First-principles data

Ag2EuSrTe2F2 (P4mm) was studied in r2SCAN meta-GGA, where its opposite-spin valence band edge below the VBM equals 1.31 eV and its onset of opposite-spin states above the bottom of the conduction band equals 0.14 eV.
bismuth sesquioxide (P1) was studied in r²SCAN shifted to the HSE06 gap + spin-orbit coupling, where its index of refraction at 589 nm for light polarized 40° from the c-axis equals 2.58, its n (λ = 589 nm, E at 17° to a) equals 2.72 and its index of refraction at 589 nm for light polarized 51° from the c-axis equals 2.74.
Within r²SCAN+rVV10, YLi2RbBr6 (R3) is found to have a hole eff. mass (ab plane) of 2.3 m0 and a mh* along c of 17 m0.
Within r2SCAN meta-GGA, RuZn2Na3O6 (C2/m) is found to have a heat of formation of -1.59 eV/atom.
Within r2SCAN meta-GGA, TiVRu2 (Fm-3m) is found to have a calculated bandgap of 0.00 eV.
NiMg14CuO16 (P4/mmm) was studied in r²SCAN+U, where its Mg–O nearest-neighbor distance equals 2.08 angstrom, its Cu–O nearest-neighbor distance equals 2.10 angstrom and its Ni–O nearest-neighbor distance equals 2.10 angstrom.
Within r2SCAN meta-GGA, PtNb6Sb (Pm-3) is found to have a bulk modulus of 184 GPa.
Within r2SCAN meta-GGA, Sm2MgIrO6 (P21/c) is found to have an electron m* (∥ b) of 4.1 m0, an electron effective mass at 13° from the normal to the ab plane of 17 m0 and a me* (13° from [100]) of 40 m0.
Within r2SCAN meta-GGA, MgCu2-type Al2Ca is found to have a wavelength at the reflectance minimum of 540 nm and a dip reflectivity R_dip of 48 %.
Tl2SbBr5 (C2) was studied in HSE06 hybrid DFT, where its calculated Eg (direct) equals 2.06 eV, its calculated SOC-corrected band gap equals 1.91 eV and its calculated smallest same-k valence-to-conduction gap with SOC equals 1.99 eV.
CaLaMnRuO6 (Pc) was studied in r²SCAN+U, where its Ru–O nearest-neighbor distance equals 1.96 angstrom, its Mn–O nearest-neighbor distance equals 2.09 angstrom, its Ca–O nearest-neighbor distance equals 2.34 angstrom and its La–O nearest-neighbor distance equals 2.38 angstrom.
SnMnTl2F6 (R-3) was studied in r²SCAN+U shifted to the HSE06 gap, where its threshold energy for direct absorption of 1 per micrometer equals 3.35 eV, its calculated optical absorption onset relative to Eg equals 0.18 eV, its threshold energy for direct absorption of 10 per micrometer equals 4.22 eV, its α_direct at λ = 589 nm equals 0.00 per μm and its η_max of an ideal 0.5 μm thick solar cell (direct transitions only) equals 1.8 %.
Within r²SCAN+rVV10 shifted to the HSE06 gap, C8H19N2O2PS2 (P-1) is found to have a static refractive index n(0) of 1.68, a high-frequency dielectric constant of 2.83, a n at 589 nm of 1.71, a Δn(λ → ∞) of 0.138, a double refraction for 589 nm light of 0.157 and an Abbe number of 36.
Within r²SCAN + spin-orbit coupling, NaGe (C2/c) is found to have a valence-band spin splitting of 0.00 meV, a valence-band spin-splitting coefficient α of 0.00 eV Å, a conduction-band spin splitting of 0.00 meV and a CB spin-splitting coefficient α of 0.00 eV Å.
Within r2SCAN meta-GGA, Dy2Te4SO14 (P-1) is found to have a C45 of -1.2 GPa, a C46 of 2.4 GPa and a C56 of -0.2 GPa.
Within r2SCAN meta-GGA, the 193Ir Mössbauer spectrum of Ga2IrRh (P4/mmm) is found to have an isomer shift at Ir nuclei with respect to a metallic Ir absorber of -1.26 mm/s.
Within r2SCAN meta-GGA, Sn2Pd6Sb (P-62m) is found to have an atomic volume of 17.2 Å3/atom.
Within r²SCAN+U, MoScBa2O6 (I4/mmm) is found to have a heat of formation of -3.12 eV/atom.
TaMnMg2O6 (P2_1/m) was studied in r²SCAN+U, where its absolute value of the nuclear quadrupole coupling constant of tantalum equals 1959 MHz and its highest ν_NQR(Ta) equals 390 MHz.
Within r²SCAN shifted to the HSE06 gap, Pa4Na3KO12 (Im-3) is found to have a static refractive index n(0) of 1.93, a high-frequency dielectric constant of 3.73, a n at 589 nm of 1.97, an Abbe number of 36, a threshold energy for direct absorption of 1 per micrometer of 5.58 eV and a calculated optical absorption onset relative to Eg of 0.57 eV.
W3Hf2Si4 (P2_1/c) was studied in r2SCAN meta-GGA, where its hyperbolic bandwidth equals 0.00 eV and its mean ε2 over 800–2500 nm (interband only, no Drude term) equals 47.
Within r²SCAN+U shifted to the HSE06 gap, VCr2O5 (I4_1/amd) is found to have a calculated optical absorption onset relative to Eg of 0.36 eV, a threshold energy for direct absorption of 10 per micrometer of 2.87 eV, an α_direct at λ = 589 nm of 0.00 per μm and a η_max of an ideal 0.5 μm thick solar cell (direct transitions only) of 6.1 %.
calcium ruthenium trioxide (R-3c) was studied in r2SCAN meta-GGA, where its average QTAIM atomic volume of Ca equals 11.5 Å3, its average QTAIM atomic volume of Ru equals 10.5 Å3 and its average QTAIM atomic volume of O equals 11.7 Å3.
Al8Ga2Hf (Immm) was studied in r2SCAN meta-GGA, where its density of states at the Fermi level with spin-orbit coupling equals 0.37 per eV per atom.